HSE06 predicts that spinel CdIn2O4 in Fd-3m has a calculated Eg (direct) of 2.65 eV and a calculated band-gap energy (incl. SOC) of 2.57 eV.
r²SCAN predicts that BaCoF4 in Cmc21 has a calculated energy band gap of 1.90 eV.